First-principles data

PBEsol+SOC run on BaPdH6 (R-3m) finished: volume = 11.3 Å³ per atom
GGA-PBEsol run on MgSnBi2 (I-42d) finished: volume = 37.3 Å³ per atom
vdW-DF2 run on CdY2ScN (P4/mmm) finished: volume = 22.0 Å³ per atom
MACE-MPA-0+D3(BJ) (machine-learned potential) run on Cd2Ga2O5 (R3m) finished: volume = 12.9 Å³ per atom